triclinic F5 N2 P1 (P1), under an applied pressure of 1.5 GPa by HSE06+D3(BJ) => calculated smallest direct gap 10.27 eV
Li2TlBiO4 (I-42m) by HSE06 => calculated smallest direct gap 2.858 eV, orientationally averaged effective hole mass (harmonic average) 0.967 m_e, elastic modulus C11 179.0 GPa, elastic modulus C12 67.04 GPa, elastic modulus C13 58.25 GPa, elastic modulus C33 46.61 GPa
hexagonal Cu1 Na1 Se1 (P63/mmc) by r2SCAN+D3(BJ) => calculated smallest direct gap 0.407 eV
monoclinic Bi1 La1 Li2 Te4 (P2/m) by rMS-RPBEl => calculated smallest direct gap 1.505 eV
trigonal ordered Mg0.5Cd0.5S (P3m1) by r2SCANh => calculated smallest direct gap 3.082 eV
hexagonal La1 O3 Tl1 (P63/mmc) by r2SCANh => calculated smallest direct gap 2.797 eV
K2PbGeBr6 (R3), at 3 GPa by DD-PBE0 => calculated smallest direct gap 3.009 eV
Cd2HgS2Te (Imm2) by HISS => calculated smallest direct gap 1.271 eV
tetragonal Al1 As1 B2 P2 (I-4m2), under biaxial strain of +2% in the (001) plane, other dimensions fixed by HSE06 => calculated smallest direct gap 1.494 eV
rhombohedral cadmium carbodiimide (R-3m), biaxially strained by +1% in the (0001) plane by MN12-SX => calculated smallest direct gap 3.235 eV
tetragonal Cu4 Te4 Ti1 (I-42m) by B3PW91 => calculated smallest direct gap 2.306 eV
orthorhombic Ra3 S4 Sr1 (Cmmm) by HSE06 => calculated smallest direct gap 3.228 eV